DFT results

* hydroxylated monoclinic HfO2(-111), with 2.3 terminal OH and 2.3 bridging OH per nm², Cl atom (bonded to Mo, and to Hf of the surface) of intact adsorbed MoO2Cl2, coverage 0.76 per nm²: r²SCAN ΔSCF on r²SCAN+rVV10 geometries (remark: its lab check passed, but had no case like this) Cl 2p3/2 XPS peak position on a binding-energy scale zeroed at the adsorbate-free surface's vacuum level and calibrated with one measured line 203.73 eV
* amorphous SiO2 with 4.1 Si-CH3 per nm², Cl atom (bonded to Si of the surface) of reacted atomic Cl (bonded to the surface, from which CH3 came loose), coverage 0.69 per nm²: HSE06 ΔSCF on r²SCAN+rVV10 geometries (remark: its lab check passed, but had no case like this; one small patch, and a learned potential made the glass; other products may be lower) Cl 2p3/2 XPS peak position on a binding-energy scale zeroed at the adsorbate-free surface's vacuum level and calibrated with one measured line 204.95 eV
* Ru(0001)-p(2×2)-O (θ = 1/4, hcp sites), Cl atom (bonded to 3 Ru of the surface) of reacted SiH2Cl2 (split into ClHSi (on O and Ru), H (on Ru) and Cl (on Ru)), surface coverage 0.99 nm⁻²: r²SCAN ΔSCF on r²SCAN+rVV10 geometries (remark: its lab check passed, but had no case like this; other products may be lower) Cl 2p3/2 binding energy (referenced to the Fermi level, calibrated to one measured line) 198.53 eV
* clean Mo(110) surface, Cl atom (bonded to 3 Mo of the surface; one of 2 alike) of the adsorbed product of the step MoO2Cl* → MoO2* + Cl* (earlier: MoO2Cl2 dissociates at its bond to Cl), surface coverage 0.89 nm⁻²: RPBE ΔSCF on r²SCAN+rVV10 geometries (remark: its lab check passed, but had no case like this; the product may have lower forms) Cl 2p3/2 binding energy (referenced to the Fermi level, calibrated to one measured line) 199.45 eV